Calculated properties

B2GP-PLYP-D3(BJ)//ωB97X-D3(BJ) run on gas-phase dissociative ionization e⁻ + SbEt2 → SbEt⁺ + C2H5 + 2 e⁻ (remark: not checked against measurements) finished: thermochemical threshold energy at 0 K = 9.84 eV
r²SCAN run on low quartz (SiO2), C_Si-Li_i pair, charge 0, C1 symmetry, local vibrational mode: the 3rd highest of 3, in a phonon gap (remark: its lab check passed, but had no case like this; may lie within the host's longitudinal optical band) finished: isotope shift of the harmonic wavenumber (¹³C in place of ¹²C at the defect's C) = -4.7 cm-1
B2GP-PLYP-D3(BJ)//ωB97X-D3(BJ) run on gas-phase dissociation Se(vinyl)Cl → Se(vinyl) + Cl (remark: not checked against measurements) finished: bond dissociation energy at 0 K = 2.48 eV
r²SCAN run on 4H-SiC (space group P63mc, no. 186), Ag_Si, on the hexagonal site of Si, net spin 1 μB at charge -2 and 0 μB at charge -3, in a metastable form at charge -3 (remark: such barriers missed their lab check, and real ones can be far lower) finished: classical capture barrier from the configuration-coordinate curves (electron capture at charge -2) = 0.02 eV, Marcus capture barrier (electron capture at charge -2) = 0.02 eV